{"formula": "bare p(2×2) buckled-dimer (100) surface of germanium modified by adding 6.3 bromine atoms per square nanometer", "case": "recoil ejection of GeBr from the surface, center-of-mass impulse on GeBr along the outward normal, with its Ge atom 2.18 Å below the highest atom and 3 Ge-Ge bonds to the substrate, cell area 1.28 nm², T = 0 K", "xc": "r²SCAN", "remark": "Bader's method divides the host's own bonds unreliably", "q_Bader of the kicked Ge (before the kick) [e]": 0.39, "average net atomic charge (Bader) per Ge atom bonded to it before the recoil is applied [e]": 0.13}